Simulation summary

Task: estimate the r2SCAN meta-GGA result for triclinic Hf1 Nb4 Ti1 [P-1, triclinic].
Answer: unscreened plasma energy of free electrons 5.32 eV, least unscreened plasma energy over polarisations 4.45 eV, lowest plasmon 12.90 eV, plasmonic quality −ε1/ε2 at 633 nm 0.53, sunlight absorbed by an opaque piece 32 % and daylight through a 10 nm film 24 %

Task: estimate the r2SCAN meta-GGA result for monoclinic Hf4 Ir1 Rh5 [C2/m, monoclinic].
Answer: unscreened plasma energy of free electrons 3.19 eV, least unscreened plasma energy over polarisations 2.94 eV, lowest plasmon 21.03 eV, sunlight absorbed by an opaque piece 45 %, daylight through a 10 nm film 22 % and width of hyperbolic range 0.00 eV

Task: estimate the r2SCAN meta-GGA result for tetragonal Al2 Ca1 Mg2 [I4/mmm, tetragonal].
Answer: unscreened plasma energy of free electrons 5.21 eV, least unscreened plasma energy over polarisations 3.98 eV, lowest plasmon 11.88 eV, plasmonic quality −ε1/ε2 at 633 nm 0.70, sunlight absorbed by an opaque piece 36 % and daylight through a 10 nm film 29 %

Q: What does r2SCAN meta-GGA give for hexagonal Al4 Ni2 Sc3 [P-6, hexagonal]?
A: The unscreened plasma energy of free electrons is 3.19 eV, the least unscreened plasma energy over polarisations is 1.40 eV, the lowest plasmon is 15.26 eV, the plasmonic quality −ε1/ε2 at 633 nm is 0.07, the sunlight absorbed by an opaque piece is 41 % and the daylight through a 10 nm film is 21 %.